- MgY2SiO6 [I4/m]: PBEsol formation energy -3.3 eV per atom